Crystal	Space group	Functional	Result
ZrIrIn	No. 62	r2SCAN	interband ε2 (0.5 eV) 56; interband ε2 (0.75 eV) 46; interband ε2 (1 eV) 41; interband ε2 (1.25 eV) 29; interband ε2 (1.5 eV) 23; interband ε2 (2 eV) 19
Sc3Mg3Ag2	No. 47	r2SCAN	interband ε2 (0.5 eV) 77; interband ε2 (0.75 eV) 37; interband ε2 (1 eV) 26; interband ε2 (1.25 eV) 18; interband ε2 (1.5 eV) 17; interband ε2 (2 eV) 12
LaMgAl	No. 186	r2SCAN	interband ε2 (3 eV) 7.5; interband ε2 (5 eV) 7.0
alpha-Nb2C	No. 62	r2SCAN	interband ε2 (3 eV) 17; interband ε2 (5 eV) 12
YMg5Cu2	No. 71	r2SCAN	interband ε2 (3 eV) 8.1; interband ε2 (5 eV) 2.3
CaCu2Ga	P63/mmc	r2SCAN	interband ε2 (3 eV) 4.2; interband ε2 (5 eV) 5.9
CoIr2	No. 164	r2SCAN	interband ε2 (3 eV) 17; interband ε2 (5 eV) 6.5
Li3In2	R-3m	r2SCAN	interband ε2 (0.5 eV) 12; interband ε2 (0.75 eV) 4.9; interband ε2 (1 eV) 3.9; interband ε2 (1.25 eV) 5.7; interband ε2 (1.5 eV) 14; interband ε2 (2 eV) 17
Ca2MgAg3Ga4	No. 115	r2SCAN	interband ε2 (0.5 eV) 86; interband ε2 (0.75 eV) 41; interband ε2 (1 eV) 25; interband ε2 (1.25 eV) 15; interband ε2 (1.5 eV) 16; interband ε2 (2 eV) 6.3
CaRu2P2	No. 139	r2SCAN	interband ε2 (0.5 eV) 11; interband ε2 (0.75 eV) 14; interband ε2 (1 eV) 15; interband ε2 (1.25 eV) 15; interband ε2 (1.5 eV) 14; interband ε2 (2 eV) 16
Ir2AuSi4	R-3m	r2SCAN	interband ε2 (0.5 eV) 36; interband ε2 (0.75 eV) 28; interband ε2 (1 eV) 18; interband ε2 (1.25 eV) 13; interband ε2 (1.5 eV) 13; interband ε2 (2 eV) 10
Y3Pd2Zn7	No. 166	r2SCAN	interband ε2 (0.5 eV) 134; interband ε2 (0.75 eV) 70; interband ε2 (1 eV) 40; interband ε2 (1.25 eV) 23; interband ε2 (1.5 eV) 14; interband ε2 (2 eV) 8.0
Sr3Pt4Ga7	No. 12	r2SCAN	interband ε2 (3 eV) 8.9; interband ε2 (5 eV) 5.8
FeCo2Al4	No. 139	r2SCAN	interband ε2 (3 eV) 8.0; interband ε2 (5 eV) 11
Ca2AgAu2	No. 127	r2SCAN	interband ε2 (3 eV) 4.7; interband ε2 (5 eV) 4.6
NiRu2	No. 63	r2SCAN	interband ε2 (3 eV) 28; interband ε2 (5 eV) 7.6
Hf2RhAl3	No. 194	r2SCAN	interband ε2 (3 eV) 14; interband ε2 (5 eV) 8.3
Sr4As3	No. 220	r2SCAN+rVV10	interband ε2 (3 eV) 11; interband ε2 (5 eV) 9.1
LaPdBi	No. 194	r2SCAN+rVV10	interband ε2 (3 eV) 15; interband ε2 (5 eV) 8.3
HfZr6Zn	No. 200	r2SCAN	interband ε2 (0.5 eV) 109; interband ε2 (0.75 eV) 74; interband ε2 (1 eV) 63; interband ε2 (1.25 eV) 47; interband ε2 (1.5 eV) 31; interband ε2 (2 eV) 24
ZrPd8Zn2	No. 12	r2SCAN	interband ε2 (3 eV) 16; interband ε2 (5 eV) 6.3
LaAsS	I4/mmm	r2SCAN	interband ε2 (3 eV) 2.9; interband ε2 (5 eV) 8.8
theta-CuGa2	P4/mmm	r2SCAN	interband ε2 (0.5 eV) 16; interband ε2 (0.75 eV) 21; interband ε2 (1 eV) 24; interband ε2 (1.25 eV) 21; interband ε2 (1.5 eV) 29; interband ε2 (2 eV) 33
YMg3Ni8	No. 160	r2SCAN	interband ε2 (0.5 eV) 105; interband ε2 (0.75 eV) 52; interband ε2 (1 eV) 38; interband ε2 (1.25 eV) 32; interband ε2 (1.5 eV) 25; interband ε2 (2 eV) 17
MgNiIr4Ga2	No. 123	r2SCAN	interband ε2 (3 eV) 16; interband ε2 (5 eV) 7.0
Fe2MnSi	No. 123	r2SCAN	interband ε2 (3 eV) 14; interband ε2 (5 eV) 8.3
Y2CuIn3	P3m1	r2SCAN	interband ε2 (0.5 eV) 4.9; interband ε2 (0.75 eV) 9.2; interband ε2 (1 eV) 26; interband ε2 (1.25 eV) 35; interband ε2 (1.5 eV) 26; interband ε2 (2 eV) 26
TaNb6Ge	R-3m	r2SCAN	interband ε2 (0.5 eV) 118; interband ε2 (0.75 eV) 81; interband ε2 (1 eV) 68; interband ε2 (1.25 eV) 48; interband ε2 (1.5 eV) 35; interband ε2 (2 eV) 23
CaMg2Au2Ga2	R-3m	r2SCAN	interband ε2 (3 eV) 11; interband ε2 (5 eV) 5.8
Ba2Pt6BAs	R-3m	r2SCAN	interband ε2 (3 eV) 10; interband ε2 (5 eV) 5.6
WCo2B4	Immm	r2SCAN	interband ε2 (0.5 eV) 29; interband ε2 (0.75 eV) 35; interband ε2 (1 eV) 35; interband ε2 (1.25 eV) 31; interband ε2 (1.5 eV) 32; interband ε2 (2 eV) 26
Ti3TaN	No. 221	r2SCAN	interband ε2 (3 eV) 18; interband ε2 (5 eV) 8.0